Calculated properties

| compound | symmetry | case | method | remark | result |
|---|---|---|---|---|---|
| m-zirconia | - | Ga_Zr-Ge_Zr pair, charge 0, spin 1/2, about C1 symmetry, nucleus: Ge with 6 O at 1.87 to 2.00 Å, part of the defect, 1.88 Å from the atom with the most spin | HSE06 hybrid DFT | a lower, rearranged state exists | ⁷³Ge quadrupolar coupling constant -11.8 MHz; EFG asymmetry parameter η 0.14; spin density integrated over the atom's Voronoi cell -0.008 electrons; s-projected spin magnetization within the atom's PAW sphere -0.004 electrons; p-projected spin magnetization within the atom's PAW sphere -0.006 electrons |
| aluminum nitride (AlN) | - | Be_Al-Ge_Al pair, charge +1, spin 1/2, about C1 symmetry, nucleus: Ge with 4 N at 1.87 to 1.88 Å, part of the defect, 3.75 Å from the atom with the most spin | HSE06 hybrid DFT | the sign means little, as η is near 1 | ⁷³Ge quadrupolar coupling constant -10.5 MHz; EFG asymmetry parameter η 0.98 |
| alpha-quartz germanium dioxide | P3121 | Y_Ge defect, charge 0, spin 1/2, about C1 symmetry, nucleus: Ge with 4 O at 1.70 to 1.77 Å, 4.03 Å from the atom with the most spin | DD-PBE0 on HSE06 geometries | a lower, rearranged state exists | ⁷³Ge quadrupolar coupling constant 33.6 MHz; spin density integrated over the atom's Voronoi cell 0.000 electrons |
| alpha-Al2O3 | R-3c | Ge on Al's site next to a vacancy of Al, charge -1, spin 1/2, about C1 symmetry, nucleus: Ge with 6 O at 1.84 to 1.95 Å, part of the defect, 7.94 Å from the atom with the most spin | r2SCAN on HSE06 geometries | - | ⁷³Ge quadrupolar coupling constant -7.46 MHz; spin density integrated over the atom's Voronoi cell 0.000 electrons |
| carbon (C) | Fd-3m | Be_C-Ge_C pair, charge -1, spin 1/2, about C3v symmetry, nucleus: Ge with 3 C at 1.80 Å and 1 Be at 1.88 Å, part of the defect and with the most spin | DD-PBE0 on HSE06 geometries | - | ⁷³Ge quadrupolar coupling constant 8.18 MHz; spin density integrated over the atom's Voronoi cell 0.267 electrons |